formula & space group & system & theory & remark & result \\
\hline
Y2Pt3ZnGa4 & C222 & Ni substituting for Pt (4-fold site), 1 in 9 & optB88-vdW & doubtful: it includes the strain energy of another functional's geometry & energy of substitution 0.92 eV \\
RbZn$_4$P$_3$ & R$\bar{3}$m & - & DFT (r2SCAN) & - & a-axis lattice constant 4.025 Å; c-axis lattice parameter 35.24 Å \\
(010)-oriented RuRhPtAl$_3$ surface & Amm2 & 8.3 Å slab & HSEsol & - & density of electronic states g(E) within roughly 0.2 eV on either side of the Fermi level 0.264 states/eV per atom \\
CaIrAu & Imma & - & vdW-DF-cx & - & density of electronic states g(E) within roughly 0.4 eV on either side of the Fermi level 0.643 states/eV per atom \\